Computed values

Q: What does Stillinger-Weber (force field) give for ZnHgSTe (P3m1, No. 156)?
A: The V/N is 26.0 Å3/atom.

Q: What does SevenNet-l3i5 (machine-learned potential) give for Pb2ZrTaO6 (P4/mmm)?
A: The V/N is 14.3 Å3/atom.